transition-state theory on HSE06-D3(BJ)//r²SCAN+rVV10 run on amorphous SiO₂ with 4.1 OH/nm², HfCl4 adsorbed on a full inhibitor layer of methanesulfonic acid (bound by MeSO3H + OH* → CH3SO3* + H2O; 3.4 per nm²), less one molecule per cell,, 1.45 nm² cell, gas at 10 Pa (remark: not checked against measurements; one patch of a glass that a learned potential made; the slab has a lower form; with estimated vibrations) finished: log10 of the equilibrium fractional coverage by the intact molecule at 250 °C, ignoring reactions = -1.7